Computed values

| crystal | space group | system | theory | remark | result |
|---|---|---|---|---|---|
| hafnium zirconate | Cmmm | Pd_i defect | r²SCAN with HSE06 band edges | a lower state may be missing; a charge may not be stable | zero-phonon line for electron capture in charge state +2 2.70 eV; lattice relaxation energy for electron capture by the +2 charge state 1.34 eV; 300 K emission peak width (FWHM) for capture of a CBM electron by the +2 charge state 0.75 eV |
| 4H-SiC | P63mc | vacancy of C next to interstitial H, on the quasi-cubic site of C, net spin 0 μB at charge +1 and 1 μB at charge 0 | DD-r²SCAN | such values missed their lab check | E(q = +1, Req of q = 0) − E(q = +1, Req of q = +1) 0.46 eV; SHR in charge state +1, from the geometry of charge state 0 8.2; effective phonon frequency ħΩ for charge state +1 in the +1/0 configuration coordinate diagram 49 meV; E(q = 0, Req of q = +1) − E(q = 0, Req of q = 0) 0.44 eV; SHR in charge state 0, from the geometry of charge state +1 7.8; effective phonon frequency ħΩ for charge state 0 in the +1/0 configuration coordinate diagram 50 meV |
| amorphous Ga-Zn-O with Ga:Zn = 1:5 | - | Zn atom (bonded to 4 O; 3.60 Å from the defect) at an O vacancy (charge +2; the missing O was bonded to 4 Zn; nearest metals Zn at 2.1 Å, Zn at 2.6 Å, Zn at 2.7 Å, Zn at 2.8 Å and Zn at 3.4 Å) | r²SCAN | such values missed their lab check; a learned potential made the glass | C_Q(⁶⁷Zn) 8.4 MHz; quadrupolar asymmetry parameter ηQ 0.55 |
| H2 adsorbed on the (111) surface of iridium precovered with 2.5 hfac per nm² | - | 1.61 nm² cell, hfac: hexafluoroacetylacetonate | rev-vdW-DF2 | this method missed its lab check on clean surfaces; an adsorbed state may be short-lived; only a state on top of the layer, and a chemisorbed one may have been missed; it may split as it lands | adsorption energy E_ads (negative = bound) -0.05 eV |
| release of N,N'-dimethylacetamidinate from adsorbed Al(Me-amd)(C2H5) as Me-amd*, leaving Al(C2H5)*, on Al/Ru-terminated RuAl(110) | - | Me-amd: N,N'-dimethylacetamidinate | r²SCAN+rVV10//rev-vdW-DF2 | this method puts whole depositions too far uphill; the slab's lower magnetic state isn't used | reaction energy with each species adsorbed separately 0.02 eV |
| reactant complex of the gas-phase oxidative addition NbCp(CO)3 + CH3OH → NbH(CH3O)Cp(CO)3 | - | singlet spin state | ωB97M-V//ωB97X-D3(BJ) | not checked against measurements | enthalpy relative to the separated reactants at 298 K -93.0 kJ mol⁻¹ |
| amorphous In-Zn-O with In:Zn = 5:1 | - | In atom (bonded to 5 O; 3.90 Å from the defect) at an O vacancy (charge +2; the missing O was bonded to 3 In; nearest metals In at 2.2 Å, In at 2.4 Å, In at 2.7 Å, Zn at 2.9 Å and In at 3.4 Å) | r²SCAN | such values missed their lab check, which had only other elements; a learned potential made the glass | ¹¹⁵In quadrupole coupling C_Q (eQV_zz/h) 209 MHz; quadrupolar asymmetry parameter ηQ 0.17 |
| atomic Cl on the N-terminated ε-TaN(10-11) surface | - | Cl coverage 1.2 atoms/nm², lowest-energy site | rev-vdW-DF2 | - | h_Cl above the clean-surface top atomic plane 1.30 Å; distance between Cl and the closest Ta atom 2.46 Å; net charge on chlorine (Bader partitioning) -0.63 e |
| pseudomorphic Al0.25Ga0.75N/GaN(0001) | - | Al atom (bonded to 3 N at 1.85 Å; 2.1 Å from the defect's centre; 1.4 Å into the Al0.25Ga0.75N from the interface at the Ga face (0001) of GaN) at an N vacancy (charge +1; 3.5 Å into the Al0.25Ga0.75N from the interface at the Ga face (0001) of GaN) in a stack | r²SCAN ΔSCF on HSE06 geometries | atoms' shifts narrowly missed their lab check; one small model of the interface; the alloy is an ordered stand-in; the frozen core made Al's shifts 12% off in test molecules | defect-induced shift in the Al 2p binding energy of the same atom 0.79 eV |
| wurtzite zinc monoxide | - | Si_Zn–Cu_Zn complex, charge +2, spin 1/2, about C1 symmetry, nucleus: Cu with 3 O at 1.88 to 1.89 Å, part of the defect and with the most spin | DD-PBE0 on HSE06 geometries | not checked against measurements | nuclear quadrupole coupling constant e²qQ/h of ⁶³Cu 79.0 MHz |
| antiferrodistortive strontium titanium trioxide | - | Ru_Ti defect, net magnetization 2 μB (q = +2), 3 μB (q = +1) | r²SCAN | depends on the cell's size; may include a distortion of the host itself | configuration coordinate displacement ΔQ for the +2/+1 transition 1.38 amu^½ Å; maximum atomic displacement between charge states +2 and +1 0.06 Å |
| scandium trialuminide | Pm-3m | Ni on Sc's site at the antiphase boundary on (111), shift vector (1/2)[1-10], taking its bulk site as zero | RPBE on rescaled r²SCAN geometries (VASP) | not checked against measurements; the reference site may not be converged; a lower structure may be missing | site energy ΔE with a coordination shell of 11 Al and 1 Sc, 1.2 Å from the central plane of the planar defect -0.427 eV; site energy at 3.5 Å from the fault center with 12 Al neighbors -0.073 eV |
| Si(110) covered with hydrogen except at the reacting site | - | band of the symmetric Si-H stretch of SiH3 bonded to Si (one mode per cell) at the reacting site after the step Si2H6(g) → SiH3* + SiH3* (at two bonded surface atoms (bare Si and bare Ge)), 1.3 nm² surface cell | rev-vdW-DF2 | not checked against measurements; the product may have lower forms | infrared intensity per cell for polarization perpendicular to the surface 5.9 km/mol |
| Ta_1 on Rh(100) | - | - | GGA-PBEsol | the same calculation in r2SCAN+rVV10 missed its lab check on metal adatoms; the adatom is metastable, as it's lower once it enters or rearranges the surface | adsorption energy relative to the free atom (negative = bound) -9.425 eV |
| amorphous InGaZnO4 (cooled at 3 K/ps) | - | O atom (bonded to 1 In, 1 Ga and 2 Zn; 3.35 Å from the defect) at interstitial H (charge +1; as a hydroxyl; nearest metals Ga at 2.3 Å, Ga at 2.6 Å, In at 2.8 Å, Zn at 2.9 Å and In at 3.0 Å) | LAK on r²SCAN geometries | such values missed their lab check; a learned potential made the glass; includes a lasting rearrangement of the glass | oxygen-17 quadrupolar coupling C_Q -2.06 MHz |
| vacant N site near the interface of Si3N4 on both polar faces of Al0.25Ga0.75N | - | Al0.25Ga0.75N side of interface 1 (metal face (0001), against Si3N4), 1.4 Å deep, coordinated by 4 Ga | TASK | one site in one model; a metastable level in HSE06; the same calculation in HSE06 missed its lab check | Fermi level position above the Al0.25Ga0.75N VBM where the stable charge state changes between +3 and +2 0.24 eV |
| amorphous In-Ga oxide (In:Ga = 1:1) | - | In atom (bonded to 5 O; 3.10 Å from the defect) at interstitial H (charge +1; as a hydroxyl; nearest metals Ga at 2.5 Å, In at 2.7 Å, In at 2.7 Å, Ga at 2.8 Å and In at 3.1 Å) | r²SCAN | such values missed their lab check, which had only other elements; a learned potential made the glass; the sign means little, as η is near 1 | ¹¹⁵In quadrupole coupling C_Q (eQV_zz/h) 264 MHz; quadrupolar asymmetry parameter ηQ 0.95 |
| (0001) surface of β-Si3N4 bearing 6.0 NH2 and 6.0 NH per square nanometer | - | band of the scissor of NH2 bonded to Hf (mixed with the scissor of NH2 bonded to Hf and Si; 2 modes per cell) at the reacting site after the step N-HfCl2(NH2)* + NH3 → N-HfCl(NH2)2* + HCl (earlier: HfCl4 binds at N-H and loses Cl as HCl, then NH3 replaces the grafted group's Cl with NH2, releasing HCl), 1.5 nm² surface cell | r²SCAN+rVV10 | not checked against measurements; the product may have lower forms | infrared intensity per cell for polarization perpendicular to the surface 33 km/mol |
| O vacancy near the interface between amorphous HfO2 and monolayer WSe2, HfO2 on top | - | layer: amorphous HfO2, distance from interface 1: 5.2 Å, bonded atoms: 4 Hf | HSE06+D3(BJ) | one site in one model; a nearby site is lower; a lower state of another sort isn't counted; a lower structure may be missing; this method missed its lab check; includes rebonding | configuration coordinate displacement ΔQ for the +2/0 transition 18.0 amu^½ Å |
| 2H-aluminium nitride | - | Zr_Al–Si_Al complex, charge +1, spin 1/2, about C1 symmetry, nucleus: Al with 4 N at 1.86 to 1.89 Å, 3.14 Å from the atom with the most spin | HSE06 | the isotropic part lacks core polarization | ²⁷Al isotropic hyperfine coupling constant 15.3 MHz; ²⁷Al anisotropic hyperfine constant b (A∥ = a + 2b) 1.53 MHz |
| In_1 on clean MgO(100) | - | - | rev-vdW-DF2 | the same calculation in r2SCAN+rVV10 missed its lab check on metal adatoms | adsorption energy relative to the free atom (negative = bound) -0.710 eV |
| titanium(IV) carbide | Fm-3m | P trapped at a vacancy of Ti, 4-fold C-coordinated P, matrix C moved away from the lattice positions | r²SCAN | not checked against measurements; the lowest interstitial has a host atom off its site, which may take a high barrier to reach; in the undisturbed crystal it would dissolve less, bind to vacancies more strongly and perhaps move faster; the lone vacancy reconstructs, with host C displaced off the lattice sites | vacancy trapping energy of interstitial phosphorus neglecting zero-point energy (positive when trapping is favorable) 5.57 eV; E_bind(P_i–vacancy) incl. ZPE (attraction positive) 5.56 eV |
| wurtzite gallium mononitride | P63mc | Va_N–Mg_Ga complex, net magnetization 0 μB (q = +2), 1 μB (q = +1) | r²SCAN + one-dimensional multiphonon theory with HSE06 coupling | one charge is never the lowest (negative U); such values missed their lab check badly, and real capture can be far faster | direct multiphonon hole capture cross-section at 300 K, charge state +1 1.3e-19 cm² |
| hydroxylated (101) face of α-cristobalite SiO2 with 4.9 OH nm⁻² present as single silanols | - | band of the O-H stretch of hydrogen-bonded OH bonded to Hf (one mode per cell) at the reacting site before the step O-Hf(C5H5)(OH)2* + H2O → O-Hf(OH)3* + CpH (earlier: HfCp(NMe2)3 binds at O-H and loses NMe2 as HNMe2, then H2O replaces the grafted group's NMe2 with OH, releasing HNMe2 (twice)), 1.6 nm² surface cell | r²SCAN+rVV10 | not checked against measurements | infrared intensity per cell for polarization perpendicular to the surface 81 km/mol |
| adsorbed titanium atom on freestanding single-layer WSe2 (2H phase) under a biaxial tensile strain of 2% | - | - | HSE06 | not checked against measurements | binding energy of the free neutral atom to the sheet (positive if bound) 1.90 eV |
| amorphous In-Ga-O with In:Ga = 2:1 | - | O atom (neighbours Ga at 1.96 Å (which has 5 O), In at 2.08 Å (6 O), In at 2.08 Å (5 O); 2.61 Å from the defect) at an O vacancy holding one H (charge +1; as H on metal; the missing O was bonded to 4 In; nearest metals In at 2.2 Å, In at 2.2 Å, In at 2.4 Å, In at 2.6 Å and In at 3.6 Å) | HSE06 ΔSCF on r²SCAN geometries | not checked against measurements; a learned potential made the glass; without the cell's charged background, about 0.2 eV higher per unit of positive charge | XPS chemical shift ΔEb of the O 1s level relative to its mean in the defect-free film -0.43 eV |
| amorphous In-Ga-Zn-O (In:Ga:Zn = 2:3:1) | - | O atom (bonded to 1 In and 2 Ga; 3.79 Å from the defect) at interstitial H (charge -1; as a hydroxyl; nearest metals Ga at 2.5 Å, In at 2.7 Å, In at 2.8 Å, In at 3.0 Å and Ga at 3.0 Å) | LAK on r²SCAN geometries | such values missed their lab check; a learned potential made the glass; it may ionize in a larger cell; metals trap two of the electrons, and in HSE06 such forms are almost never as stable as charge +1 | oxygen-17 quadrupolar coupling C_Q 3.42 MHz |
| copper | Fm-3m | free-standing 1.14 nm thick (110) film, 9-atomic-layer slab, ordered H adsorption on the top side at a coverage of 5.5 × 10¹⁴ atoms/cm², conduction along [001] at 300 K | RPBE on rescaled r²SCAN geometries | not checked against measurements | ballistic conductance per unit width for a Fermi level shift of -0.2 eV 9.90 G₀/nm; ballistic conductance per unit width for a Fermi level shift of -0.1 eV 10.1 G₀/nm; ballistic conductance per unit width for a Fermi level shift of +0.1 eV 11.1 G₀/nm; ballistic conductance per unit width for a Fermi level shift of +0.2 eV 11.0 G₀/nm |
| luzonite Ga3AlAs4 | - | Li_Al defect, atomically ordered alloy | DD-RSH-CAM | not converged with the cell's size | zero-phonon line for electron capture in charge state -1 1.58 eV; lattice relaxation energy for electron capture by the -1 charge state 0.21 eV; mean phonon energy of the q → q − 1 electron-capture transition with q = -1 29 meV; Huang–Rhys factor S (lower bound, electron capture, q = -1) 7.3; classical barrier for electron capture by multiphonon emission at a center of charge -1 2.20 eV; emission peak energy for radiative electron capture in charge state -1 1.37 eV |
| amorphous Ga-Zn oxide (Ga:Zn = 1:1) | - | Ga atom (with a share of the trapped electrons; neighbours O at 1.85, 1.86 and 2.13 Å; nearest metal Ga at 2.41 Å; 2.76 Å from the defect) at interstitial H (charge -1; as a hydroxyl; nearest metals Zn at 2.2 Å, Zn at 2.5 Å, Ga at 2.7 Å, Ga at 2.8 Å and Ga at 3.0 Å) | LAK ΔSCF on r²SCAN geometries | not checked against measurements; a learned potential made the glass; metals trap two of the electrons; without the cell's charged background, about 0.2 eV higher per unit of positive charge | XPS chemical shift ΔEb of the Ga 2p level relative to its mean in the defect-free film -0.70 eV |
| monoclinic zirconium(IV) oxide | - | H_i–Al_Zr complex, charge -1, spin 1/2, about C1 symmetry, nucleus: Zr with 7 O at 2.05 to 2.30 Å, 5.79 Å from the atom with the most spin | HSE06 | this charge is never the stable one | ∫(ρ↑ − ρ↓) dV over the atom's Voronoi cell 0.007 electrons; integrated s spin density inside the atomic PAW sphere 0.002 electrons; d-projected spin magnetization within the atom's PAW sphere 0.006 electrons |
| [CeF3(OH)(H2O)3]⁻ dissolved in water | - | capped octahedral, doublet | B3LYP-D4/C-PCM with 12 explicit outer waters | - | av. Ce–F bond distance 2.316 Å; average Ce–O(hydroxide) bond length 2.460 Å; mean Ce–O(H2O) bond length 2.693 Å; count of donated hydrogen bonds to outer-sphere water 6; number of hydrogen bonds accepted from outer-sphere water molecules 7 |